First-principles data

Formula	Space group	System	Functional	Result	experimental value
ordered Y₂Te₀.₅S₂.₅	No. 5	-	r2SCAN+rVV10	shear modulus 25 GPa; Young's modulus 67 GPa	-
intermetallic CoPd₂Pt₂	No. 10	(201) surface	r2SCAN	work function 5.2 eV	-
Hf₃Zr₃Mo₄N₆S₈Br₆	No. 143	-	HSE06	calculated least direct gap 2.05 eV	-
ScSeBr	No. 59	-	r2SCAN+rVV10	density 4.23 g/cm³; energy above competing phases 2 meV/atom; cohesive energy 4.76 eV/atom	-
brannerite-type zinc metavanadate	No. 12	-	r2SCAN+U+rVV10	formation energy -2.2 eV/atom	-
beta-diniobium nitride	No. 162	-	PBEsol	net magnetic moment 0.0 μB/atom	-
Cs₄Na₃CaSbTe₃	No. 11	-	G0W0@r2SCAN	calculated band gap by G0W0 3.01 eV	-
niobium molybdenum telluride (Nb₄MoTe₄)	No. 87	-	r2SCAN	formation energy -0.5 eV/atom	-
Y2Ir2O7	Fd-3m	(110) surface	r2SCAN	work function 4.5 eV	-
FeSbSe	No. 14	(010) surface, treated as non-magnetic	r2SCAN+rVV10	ionization energy 4.8 eV	-
B₇C₂N₇	No. 8	-	r2SCAN	shear modulus 94 GPa; Young's modulus 228 GPa	-
strontium calcium gallium silicide (SrCa₂Ga₂Si₂)	No. 71	N interstitial defect	r2SCAN	change of the cell's net moment with one N atom added 0.00 μB	-
trivanadium heptoxide (V₃O₇)	No. 61	-	r2SCAN+U	formation energy -2.3 eV/atom	V3O7 (C2/c): formation enthalpy -2327.9 kJ/mol (298 K)
SrCaAlSbO₆	No. 7	-	r2SCAN	density 5.42 g/cm³; cohesive energy 5.48 eV/atom	-
BC18O2F15	P-1	-	HSE06	calculated band gap 4.8 eV	-
zinc orthoperiodate (Zn₅I₂O₁₂)	No. 149	-	r2SCAN	shear modulus 49 GPa; Young's modulus 133 GPa	-
CsV4O10	C2/m	-	r2SCAN	shear modulus 33 GPa; Young's modulus 85 GPa	-
BaTb2O4	Pnma	-	r2SCAN	volume 16 Å³/atom	-
intermetallic Fe₂Pd₇	No. 162	(21̄1̄1) surface	r2SCAN	work function 4.9 eV	-
eta2-CuAl	No. 12	(511̄) surface	RPBE	surface energy 1.1 J/m2	-
ZnAl31As31Po	R3m	(11-20) surface	r2SCAN	surface energy 0.8 J/m2	-
CaAg2MgF6	P21/c	-	r2SCAN+rVV10	shear modulus 26 GPa; Young's modulus 71 GPa	-
rhodium diselenide (RhSe₂)	No. 62	-	HSE06	calculated least direct gap 0.89 eV	-
zirconium germanide (Zr₅Ge₄)	No. 64	-	r2SCAN	net magnetic moment 0.1 μB/atom	-